Computed values

Formula; Space group; Case; Functional; Remark; Result; lab value
BaSrHf₂O₆; P4/mmm, No. 123; with the lattice vectors of BaSrTi₂O₆; PBEsol; -; "mean NN distance 2.122 Å; mean bond length between the Hf site and its 6 nearest neighbours 1.967 Å"; -
β-InGaO₃; -; (001)-plane biaxial strain: +3%, cell clamped out of plane; PBEsol; doubtful; "hole effective mass m_h* harmonically averaged over directions 3.422 m0; elastic strain energy 21.16 meV atom⁻¹"; -
HgZn₂S₂Se; P3m1, No. 156; -; PET-OMat-S (machine-learned potential); -; softest optical mode frequency at q = 0 (negative if unstable) 34.11 1/cm; -
VHfTaC₃; P3̄m1, No. 164; -; PET-OMat-S (machine-learned potential); -; softest optical mode frequency at q = 0 (negative if unstable) 73.17 1/cm; -
In2SeS; R3m; -; HSE06@PBE; -; theoretical band gap 0.94 eV; -
Pb2ZrTiO6; P4mm; +2.4% biaxial strain in the (110) plane, other dimensions held; PET-MAD-S 1.6 (machine-learned potential); -; "elastic strain energy 11.42 meV atom⁻¹; direction-averaged in-plane stress σ_ip (positive for tension) 5.229 GPa"; -
HfTiC; R3m, No. 160; (0001)-plane biaxial strain: +1%, cell clamped out of plane; MACE-MPA-0 (machine-learned potential); -; "elastic strain energy 3.525 meV atom⁻¹; direction-averaged in-plane stress σ_ip (positive for tension) 3.748 GPa"; -
Ba2CoNiSe4; P4mm; -; SevenNet-l3i5 (machine-learned potential); -; "C44 8.79 GPa; Poisson's ratio ν_H in the Hill approximation 0.345; v_L (polycrystal) 3.405 km/s; transverse sound velocity v_t of the polycrystalline aggregate 1.657 km/s; Debye characteristic temperature from elastic data 190.3 K"; -
Bi₂Te₂S; -; ultrathin sheet; PBE; doubtful; E_vac − E_VBM 5.35 eV; -
CoNi7SiGe7; Cm; +2.25% biaxial strain in the (100) plane, other dimensions held; r²SCAN+rVV10; doubtful: the average over energy may be far from the value at the Fermi level itself, and can even change the other way; density of states within about 0.4 eV of the Fermi energy 0.326 states/eV per atom; -
RbBr; Pm3̄m, No. 221; under biaxial strain of -1% in the (001) plane; PBEsol+D3(BJ); -; "direction-averaged optical dielectric constant 3.146; isotropically averaged refractive index n(λ → ∞) 1.774; birefringence (n_e − n_o) 0.003"; unstrained RbBr (Fm-3m): electronic permittivity 2.34 (298 K), refractive index 1.532 (at 2000 nm)
HfSi₃O₈; R3m, No. 160; -; HSE06@PBE; -; theoretical direct gap E_g,dir 6.172 eV; -